Calculated properties

crystal & space group & method & result & experiment \\
\hline
hexagonal Ge$_2$Sb$_2$Te$_5$ & - & hybrid DFT (HSE06) & calculated E$_{gap}$ 0.61 eV & optical gap 0.5 eV (hexagonal) \\
Ca$_2$Y$_2$S$_5$ & Amm2 & r2SCAN+rVV10 & density ρ 3.25 g cm⁻³; energy relative to competing phases 52 meV/atom; atomization energy per atom 5.57 eV/atom & - \\
PbNb(BF$_4$)F$_6$ & P1 & r2SCAN+rVV10 & frequency of the lowest Γ-point optical mode 60 1/cm; highest phonon frequency at Γ with the non-analytical term correction 1187 1/cm & - \\
PbTaO$_4$ & P6$_3$/mmc & r2SCAN+rVV10 & density ρ 10.19 g cm⁻³; energy relative to competing phases 313 meV/atom; atomization energy per atom 5.86 eV/atom; DOS at the Fermi level 0.51 per eV per atom & - \\
MnCrF$_4$ & I4/mcm & r2SCAN+rVV10 & ΔE$_f$ -2.81 eV/atom & - \\
Hf2VAl3 & P63/mmc & DFT (r2SCAN) & maximum local moment m$_{max}$ 2.05 μB; saturation magnetisation μ_0M_s 0.23 T; unsigned degree of spin polarisation at E$_F$ 56 %; lowest energy among non-FM spin configurations, referenced to FM 158 meV per magnetic atom & - \\
Tl$_3$SbS$_4$ & I$\bar{4}$3m & r2SCANh & ΔE$_f$ -0.38 eV/atom & - \\
VAs & P6$_3$/mmc & DFT-PBEsol & volume 14.6 Å³ per atom & - \\
LiUOsO$_6$ & P312 & DFT (r2SCAN) & density ρ 8.57 g cm⁻³; energy relative to competing phases 35 meV/atom; atomization energy per atom 5.84 eV/atom & - \\
CsNiWCl$_6$ & P$\bar{6}$m2 & r2SCAN+U+rVV10 & maximum local moment m$_{max}$ 1.81 μB; saturation magnetisation μ_0M_s 0.00 T; lowest energy among non-FM spin configurations, referenced to FM -752 meV per magnetic atom & - \\
BaMg2Al2N4 & P4/m & DFT-PBE & volume 13.1 Å³ per atom & - \\
chalcopyrite ZnSiAs$_2$ & - & r2SCAN, on the structure from r2SCANh, of the electrons alone, at long wavelengths & n (r²SCAN) 3.311; birefringence Δn (r2SCAN) 0.030 & refractive index 3.19 (chalcopyrite, at 10600 nm) \\
CeRu3Al2 intermetallic & P6/mmm, hexagonal & DFT-PBE & magnetic moment 0.00 Bohr magnetons per atom & - \\
Cs$_2$Pt & P6$_3$/mmc & hybrid DFT (HSE06) & ΔE$_f$ 0.01 eV/atom & - \\
Ca$_2$NiFeO$_4$ & I4/mmm & hybrid DFT (HSE06) & calculated E$_{gap}$ 0.27 eV & - \\
Cs$_2$TlBiBr$_6$ & I4/m & r2SCAN+rVV10 & density ρ 4.78 g cm⁻³; energy relative to competing phases 25 meV/atom; atomization energy per atom 2.91 eV/atom & - \\